First-principles data

BaMgSi (P4/nmm); vdW-DF3-opt1; computed Eg: 0.00 eV
V3RuN (Pm-3m); HSE06 hybrid DFT; density of states N(E) averaged over approximately EF ± 0.2 eV: 0.518 states/eV per atom
BeZnS2 (I-42d); HSE06 hybrid DFT; cell volume per atom: 16.9 Å³/atom
BaTa2O6 (C2/m); DFT (PBEsol); isotropic aggregate VS: 2.502 km s⁻¹; ΘD (elastic): 333.4 K
CdI2-type titanium(IV) telluride, ε_[1-100] = +0.5%, uniaxial; r2SCAN+D3(BJ); lowest zone-center optical phonon frequency (negative if imaginary): 103.8 cm⁻¹
ordered BeS0.5Se0.5 (I-42d), at 16 GPa; PBEsol+D3(BJ)-ATM; computed Eg: 2.33 eV
strontium selenogallate (I422); HSE06+BSE; refractive index at λ = 589 nm from the Bethe–Salpeter equation: 2.732
magnesium carbodiimide (R-3m); r2SCAN meta-GGA; density ρ: 3.714 g cm⁻³; mean nearest-neighbour (NN) spacing: 1.865 Å; unit cell dimension a: 2.650 Å; c-axis length: 14.19 Å; mean bond length between the C site and its 6 nearest neighbours: 1.785 Å
ZrCuAg2 (I-4m2); PET-OMAD-S (machine-learned potential); cell volume per atom: 16.6 Å³/atom
InGaAlN3 (Cm), +1.6% (010) biaxial strain; r2SCAN meta-GGA; longest center-to-vertex distance in the Al coordination polyhedron: 1.925 Å; out-of-plane strain normal to (010): -0.873 %
TaNb3AsBi3 (Pmm2), uniaxial ε_[010] = +2.4%, ε⊥ = 0; MACE-MPA-0 (machine-learned potential); total energy per atom referenced to zero strain: 7.476 meV atom⁻¹; uniaxial normal stress (compression negative): 4.345 GPa
VPtTe4 (P-3m1); BEEF-vdW; density of states N(E) averaged over approximately EF ± 0.2 eV: 0.664 states/eV per atom; spin polarization around the Fermi energy: 65.96 %; highest spin magnetic moment among all atomic sites: 1.799 μB